Calculated properties

Compound  Space group  Theory  Average Bader volume per V atom [Å3]  Average Bader volume per Ru atom [Å3]  Average Bader volume per Be atom [Å3]
BeRu2V  P4/mmm  r2SCAN  8.7  18.5  2.5